## Bi2Mo3O12 (P21/c), Tm on Bi's site, site 4e at 0.26 0.63 0.76, in the growth that favours it most
r2SCAN with HSE06 band edges results
remark: further charges may be stable
formation energy (charge 0, Fermi level at VBM): 0.43 eV

## Y$_3$Mg$_3$RhIrCu (P-6, hexagonal)
DFT-r2SCAN results
ħω of the lowest plasmon: 12.44 eV
hyperbolic spectral bandwidth Δ(ħω): 0.00 eV